DFT results

Formula  Case  Theory  Remark  Adsorption energy difference from the bare surface (positive if weaker) [eV]
CH₃CH₂OH adsorbed on the (0001) surface of ruthenium precovered with 2.9 tmm per nm²  1.02 nm² cell, tmm: trimethylenemethane  optB88-vdW//rev-vdW-DF2  the same calculation in rev-vdW-DF2 missed its lab check on clean surfaces; it binds differently on the clean surface  0.47
chd adsorbed on Mo(110) precovered with 10.7 CO per nm²  1.12 nm² cell, chd: 1,3-cyclohexadiene  optB88-vdW//rev-vdW-DF2  the same calculation in rev-vdW-DF2 missed its lab check on clean surfaces; it binds differently on the clean surface  1.74